Simulation summary

We ran HSE06 hybrid DFT on a Hf atom (bonded to 7 O at 2.02 to 2.44 Å; 1.8 Å into the amorphous HfO2 from the SiO2/HfO2 interface nearest the channel's lower face) in a stack of Al-doped HfO2/SiO2 dielectric stack on the (001) surface of silicon (remark: one small model of the interface) and found that its ground-state intrinsic atomic orbital (IAO) charge on the hafnium atom is 1.62 e. When a Hf atom (bonded to 7 O at 2.07 to 2.26 Å; 5.2 Å into the amorphous HfO2 from the interface at the N face (000-1) of GaN) in a stack of HfO2 on GaN(0001) is calculated with HSE06 hybrid DFT (remark: one small model of the interface), the ground-state intrinsic atomic orbital (IAO) charge on the hafnium atom is 1.59 e. We ran HSE06 hybrid DFT on a Hf atom (bonded to 7 O at 1.94 to 2.31 Å; 3.8 Å from the defect's centre; 1.4 Å into the orthorhombic Hf0.5Zr0.5O2 from the interface) at interstitial H (charge +1; 1.4 Å into the amorphous SiO2 from the interface) in a stack of (100)-oriented orthorhombic Hf0.5Zr0.5O2 on amorphous SiO2 (remark: one small model of the interface; the alloy is an ordered stand-in) and found that its ground-state intrinsic atomic orbital (IAO) charge on the hafnium atom is 1.54 e. When a Hf atom (bonded to 6 O at 2.00 to 2.13 Å; 3.8 Å into the amorphous Hf0.5Zr0.5O2 from the SiO2/Hf0.5Zr0.5O2 interface nearest the channel's lower face) in a stack of Hf0.5Zr0.5O2/SiO2 on Si(001) is calculated with HSE06 hybrid DFT (remark: one small model of the interface), the ground-state intrinsic atomic orbital (IAO) charge on the hafnium atom is 1.50 e. We ran HSE06 hybrid DFT on a Hf atom (bonded to 6 O at 2.03 to 2.33 Å and 1 As at 2.82 Å; 1.7 Å into the amorphous HfO2 from the interface) in a stack of HfO2/GaAs(110) stack (remark: one small model of the interface) and found that its ground-state intrinsic atomic orbital (IAO) charge on the hafnium atom is 1.49 e. When a Hf atom (bonded to 5 O at 1.99 to 2.25 Å and 1 N at 2.25 Å; bonded to the added N; 0.6 Å into the amorphous HfO2 from the interface) at an O vacancy with added NH (charge 0; 1.0 Å into the amorphous In2O3 from the interface) in a stack of non-crystalline HfO2 layer over a non-crystalline In2O3 underlayer is calculated with HSE06 hybrid DFT (remark: one small model of the interface), the ground-state intrinsic atomic orbital (IAO) charge on the hafnium atom is 1.63 e. When a Hf atom (bonded to 6 O at 2.01 to 2.30 Å; 6.1 Å into the amorphous HfO2 from the interface) in a stack of amorphous SiO2 with an amorphous HfO2 overlayer (model #2) is calculated with HSE06 hybrid DFT (remark: one small model of the interface), the ground-state intrinsic atomic orbital (IAO) charge on the hafnium atom is 1.57 e. We ran HSE06 hybrid DFT on a Hf atom (bonded to 1 H at 1.90 Å and 7 O at 2.00 to 2.73 Å; bonded to the added H; 1.1 Å into the amorphous HfO2 from the interface) at interstitial H (charge -1; 0.1 Å into the amorphous HfO2 from the interface) in a stack of non-crystalline HfO2 layer over a non-crystalline Al2O3 underlayer (remark: one small model of the interface; includes a wider rearrangement of the stack) and found that its ground-state intrinsic atomic orbital (IAO) charge on the hafnium atom is 1.46 e. When a Hf atom (bonded to 7 O at 2.07 to 2.23 Å; 3.7 Å into the amorphous HfO2 from the interface) in a stack of overlayer of HfO2 on (001)-oriented InAs terminated by indium atoms is calculated with HSE06 hybrid DFT (remark: one small model of the interface), the ground-state intrinsic atomic orbital (IAO) charge on the hafnium atom is 1.56 e. When a Hf atom (bonded to 5 O at 1.93 to 2.11 Å; 4.5 Å from the defect's centre; 1.5 Å into the amorphous HfO2 from the interface) at an O vacancy with added H (charge +1; 0.4 Å into the amorphous HfO2 from the interface) in a stack of amorphous HfO2 on amorphous In3GaZn2O8 is calculated with HSE06 hybrid DFT (remark: one small model of the interface; atoms move off their sites; the passivant doesn't stay bonded at the defect), the ground-state intrinsic atomic orbital (IAO) charge on the hafnium atom is 1.46 e. When a Hf atom (bonded to 7 O at 2.06 to 2.30 Å; 5.7 Å into the amorphous HfO2 from the interface) in a stack of non-crystalline HfO2 layer over a non-crystalline InGa3Zn2O8 underlayer is calculated with HSE06 hybrid DFT (remark: one small model of the interface), the ground-state intrinsic atomic orbital (IAO) charge on the hafnium atom is 1.58 e. We ran HSE06 hybrid DFT on an added Hf atom (bonded to 6 O at 1.97 to 2.82 Å; 1.7 Å into the amorphous InGa3Zn2O8 from the interface) at Hf on Ga's site with added H (charge +2; 2.5 Å into the amorphous InGa3Zn2O8 from the interface) in a stack of non-crystalline Al2O3 layer over a non-crystalline InGa3Zn2O8 underlayer (remark: one small model of the interface; includes a wider rearrangement of the stack) and found that its ground-state intrinsic atomic orbital (IAO) charge on the hafnium atom is 1.62 e. When a Hf atom (bonded to 7 O at 2.05 to 2.23 Å; 1.8 Å into the amorphous HfO2 from the interface) in a stack of overlayer of HfO2 on (001)-oriented InP terminated by indium atoms is calculated with HSE06 hybrid DFT (remark: one small model of the interface), the ground-state intrinsic atomic orbital (IAO) charge on the hafnium atom is 1.55 e. We ran HSE06 hybrid DFT on a Hf atom (bonded to 6 O at 1.96 to 2.42 Å; 0.4 Å into the amorphous La2O3 from the interface) in a stack of non-crystalline La2O3 layer over a non-crystalline HfO2 underlayer (remark: one small model of the interface) and found that its ground-state intrinsic atomic orbital (IAO) charge on the hafnium atom is 1.47 e. When a Hf atom (bonded to 7 O at 2.08 to 2.33 Å; 5.7 Å into the amorphous HfO2 from the interface) in a stack of non-crystalline HfO2 layer over a non-crystalline InGaZnO4 underlayer is calculated with HSE06 hybrid DFT (remark: one small model of the interface), the ground-state intrinsic atomic orbital (IAO) charge on the hafnium atom is 1.60 e.